## Sn-doped (11-24)[1-100] symmetric tilt grain boundary in hcp Ru, areal solute density 1.55 atoms/nm²
PBEsol results
remark: the same calculation in r2SCAN missed its lab check
segregation energy from its most stable site in bulk Ru (negative if bound) (most stable site): -1.18 eV

## the first transition state in the aqueous cleavage of the Si-O bond of Si(OSiH3)2(OH)-OH (a cluster model of SiO2) by F⁻ with NH4⁺, 3 further explicit waters, etchant at 1 mol/L, its parts already together, associative path; at this point: Si-F forms
ωB97M-V/SMD//B3LYP-D4 results
Si-O Wiberg bond order (bond to the leaving group): 0.73
intrinsic atomic orbital charge on the central Si: 1.89 e
intrinsic atomic orbital charge on the leaving O: -0.91 e
Si-F Wiberg bond order (forming bond): 0.26

## P at the Cu(111)/Al-terminated wurtzite AlN(0001) coincidence interface, A = 0.72 nm² per solute, coincidence lattice of 13:9 surface meshes, azimuthal rotation 13.9°, AlN strained by -2.2% and -2.2%
r²SCAN results
remark: not checked against measurements; an idealized interface, with no sites tried inside the AlN; the conductor would break within itself first; includes a transfer of charge that parted faces wouldn't have
free-surface segregation energy from a substitutional site in bulk Cu (negative if bound) (solute on the AlN fracture surface): -2.44 eV

## the reaction SiH3CH3* → SiH2CH3* + H* on Si-terminated CoSi2(111) precovered with 3.6 CO per nm², 1.12 nm² cell
rev-vdW-DF2 results
Si-H distance in the transition state (breaking bond): 1.75 Å
magnitude of the transition state's imaginary frequency (rigid slab): 580 cm-1
net Bader charge on the adsorbate in the transition state: -0.16 e
zero-point correction to the forward barrier: -0.07 eV

## bare m-HfO2(-111) surface with HBr added (0.8 per nm²), recoil ejection of Br from the surface, 5.594 eV primary knock-on atom Br in the topmost position, 3 Br–Hf bonds to the slab, directed along the normal toward vacuum, 1.31 nm² cell, 0 K, one simulation
r²SCAN molecular dynamics results
gain in potential energy (at 14.8 fs): 0.51 eV
gain in potential energy (at 29.8 fs): 1.23 eV
gain in potential energy (at 44.8 fs): 1.80 eV
gain in potential energy (at 62.8 fs): 2.33 eV
gain in potential energy (at 80.8 fs): 2.73 eV

## amorphous In-Zn oxide (In:Zn = 1:2), In atom (bonded to 5 O; 3.79 Å from the defect) at an O vacancy (charge 0; the missing O was bonded to 2 In and 2 Zn; nearest metals In at 1.5 Å, Zn at 1.9 Å, Zn at 2.4 Å, In at 2.5 Å and Zn at 2.9 Å)
HSE06 on r²SCAN geometries results
remark: such values missed their lab check, which had only other elements; a learned potential made the glass; includes a lasting rearrangement of the glass
quadrupole coupling C_Q of ¹¹⁵In: -231 MHz

## alpha-aluminium oxide (R-3c), C-on-Al substitution paired with a F-on-O substitution, charge +3, spin 1/2, about C1 symmetry, nucleus: Al with 5 O at 1.80 to 1.92 Å, 1.9 Å from the atom with the most spin
PBEsol on HSE06 geometries results
quadrupole coupling eQVzz/h of ²⁷Al: -4.77 MHz
net spin on the atom (in its Voronoi cell): -0.002 electrons

## cubic BN (F-43m) doped with Ge on 1.56% of the N sites (1.3×10²¹ cm⁻³), neutral dopants in a periodic supercell, lattice constants fixed at the undoped r2SCAN values, 3m site symmetry, without SOC
HSE06 on r²SCAN geometries results
remark: not checked against measurements; another form is close in energy, and other methods may prefer it
calculated mean energy of the second-lowest majority-spin Ge p level in the gap (above the valence band edge): 1.84 eV
calculated bottom of the second-lowest majority-spin Ge p level in the gap (above the valence band edge): 1.72 eV
calculated top of the second-lowest majority-spin Ge p level in the gap (above the valence band edge): 2.01 eV
filling of the second-lowest majority-spin Ge p level in the gap: 100 %
share on Ge of the second-lowest majority-spin Ge p level in the gap: 33 %

## Si3Ge (P-4m2) with Mn on 6.25% of the Ge sites (7.5×10²⁰ cm⁻³), ordered alloy, periodic array of neutral dopants, at the undoped r2SCAN lattice, no spin-orbit coupling
LAK on r²SCAN geometries results
remark: not checked against measurements
dopant scattering potential for electrons (rms matrix element times cell volume, between states 0.57 Å⁻¹ apart and 0.21 eV from the band edge): 49 eV Å³

## extra N atom at an interstitial site near the amorphous HfO2/amorphous In3GaZn2O8 interface, 0.6 Å into the amorphous In3GaZn2O8 from interface 2, bonded to 2 O at charge +3, bonded to 2 Hf + 1 In + 1 O at charge -1
HSE06 results
remark: one site in one model; the glass itself may hold the carrier; includes a wider rearrangement of the stack; not converged with the cell's size; this method missed its lab check; includes rebonding
vertical level above valence band of amorphous In3GaZn2O8 (charge 0 to +1): 0.47 eV
relaxation energy after the vertical transition (charge 0 to +1): 1.59 eV
mass-weighted displacement ΔQ between the charge states (+1/0): 28.9 amu^½ Å

## amorphous SiO2 with 4.1 OH/nm², band of the Si-O stretch of OH bonded to Si (the higher in wavenumber of 2 such; 2 modes per cell) at the reacting site before the step O-H* + O-Hf(C5H5)(NMe2)2* → (O)2Hf(C5H5)(NMe2)* + HNMe2 (earlier: HfCp(NMe2)3 binds at O-H and loses NMe2 as HNMe2), 1.5 nm² supercell
PBEsol results
remark: not checked against measurements; one small patch, and a learned potential made the glass; rough, from few k-points
infrared intensity (per cell, summed over both in-plane directions): 180 km/mol

## clean tantalum (110) surface, ordered monolayer of the amine C4H11N (R-NH2 → RNH2*, R = butyl)
BEEF-vdW on rev-vdW-DF2 geometries results
remark: not checked against measurements; a small difference, which magnifies errors
reaction energy per added molecule (on going from 3.72 to 4.35 per nm², negative if favourable): -1.3 eV
reaction energy per added molecule (on going from 4.35 to 5.21 per nm², negative if favourable): -0.1 eV

## diamond cubic elemental silicon, substitutional Zn paired with Ni in an interstitial position, charge 0, spin 1, about C3v symmetry, nucleus: Si with 3 Si at 2.34 to 2.36 Å, 1 Ni at 2.49 Å and 1 Zn at 2.51 Å, 2.49 Å from the atom with the most spin, mean of 3 alike
HSE06 results
remark: the ground state is unsure; the isotropic part lacks core polarization
isotropic ²⁹Si hyperfine coupling a: -43.9 MHz
axial ²⁹Si hyperfine coupling b (A∥ = a + 2b): -9.25 MHz

## titanium monocarbide (Fm-3m), one O atom captured by the C monovacancy, O coordinated by 6 Ti
PBEsol on rescaled r²SCAN geometries results
remark: not checked against measurements
binding energy of interstitial O to the vacancy (positive if they attract, without zero-point energy): 3.77 eV
binding energy of interstitial O to the vacancy (positive if they attract, with zero-point energy from r2SCAN): 3.78 eV

## the reaction CF3C(O)2CHC(CF3)O* → hfac* + O* on Ir(100), hfac: hexafluoroacetylacetonate
rev-vdW-DF2 results
remark: this method missed its lab check
activation barrier from the adsorbed reactant: 0.30 eV

## In2O3 with an amorphous structure, O atom (neighbours In at 2.09 Å (which has 6 O), In at 2.12 Å (6 O), In at 2.16 Å (6 O), In at 2.26 Å (6 O)), quenched structure 6, no defects
r²SCAN ΔSCF results
remark: not checked against measurements; a learned potential made the glass
core-level O 1s binding-energy shift (relative to its element's mean in the defect-free film): -0.09 eV

## amorphous In-Zn-O with In:Zn = 1:5, O atom (neighbours Zn at 1.81 Å (which has 3 O), Zn at 1.91 Å (4 O), Zn at 1.95 Å (4 O); 3.3 Å from the defect) at an O vacancy with one H 2.0 Å away (charge 0; as H on metal; the missing O was bonded to 4 Zn; the metals nearest to the vacant site are Zn at 1.9 Å, Zn at 1.9 Å, Zn at 2.3 Å, Zn at 2.4 Å and Zn at 3.4 Å)
HSE06 on r²SCAN geometries results
remark: not checked against measurements; a learned potential made the glass; it may ionize in a larger cell; this form is never the stable one in HSE06
isotropic ¹⁷O hyperfine coupling: -21.5 MHz
principal ¹⁷O hyperfine value (smallest in size): -16.6 MHz
principal ¹⁷O hyperfine value (middle in size): -16.8 MHz
principal ¹⁷O hyperfine value (largest in size): -31.0 MHz

## WSi2 (I4/mmm), interstitial Cl, most stable site, Cl next to 2 W and 6 Si
r²SCAN results
vibrational energy ħω of Cl in the fixed host (lowest of three modes): 31 meV
vibrational energy ħω of Cl in the fixed host (middle of three modes): 49 meV
vibrational energy ħω of Cl in the fixed host (highest of three modes): 66 meV

## Ti2AlN (P63/mmc), Cd on N's site
RPBE on r²SCAN geometries results
remark: not checked against measurements
solution energy (against bulk Cd and N2): 9.78 eV

## hexagonal gallium(III) nitride, Be-on-Ga substitution paired with the Ga vacancy, charge -1, spin 3/2, about C1 symmetry, nucleus: Ga with 4 N at 1.93 to 1.96 Å, 1.93 Å from the atom with the most spin
HSE06 results
quadrupole coupling eQVzz/h of ⁶⁹Ga: -12.6 MHz
field-gradient asymmetry η: 0.53
net spin on the atom (in its Voronoi cell): -0.004 electrons
net s spin on the atom (in its PAW sphere): -0.007 electrons
net p spin on the atom (in its PAW sphere): -0.011 electrons
net d spin on the atom (in its PAW sphere): 0.010 electrons

## 4H-SiC (P63mc), Be on Si's site next to Ga on Si's site, in its lowest form at each charge
DD-r²SCAN results
remark: the spin is unsure; not checked against measurements
transition level above valence band (0/-1): 0.47 eV
pressure coefficient of the transition level's height above the valence band (0/-1): 3 meV/GPa
pressure coefficient of the transition level's depth below the conduction band (0/-1): 0 meV/GPa

## zinc-blende cadmium(II) telluride (F-43m), P in an interstitial position
r²SCAN+rVV10 with HSE06 band edges results
remark: a lower state may be missing
lowest stable charge: -1 e

## Sb at an Ni site in a-Ni55W45, sample mean, one value per site
r²SCAN results
remark: this method missed its lab check; a learned potential made the glass; only 2 sites gave a value; sites were chosen for an easy hop of the host's atom
activation energy of the vacancy hop relative to Ni's own (barrier difference less binding): -0.59 eV

## single Ru_Si substitution 0.3 Å below the Si-terminated (021) surface of C49-TiSi2, a<c<b cell choice
RPBE on rescaled rev-vdW-DF2 geometries results
remark: the same calculation in rev-vdW-DF2 missed its lab check on pure metals; the real surface would probably be partly covered by its own adatoms
substitution energy (Ru taken from solid Ru, Si returned to solid Si): 0.55 eV
segregation energy (from the like site 5.1 Å deep, negative if this site is favored): -0.15 eV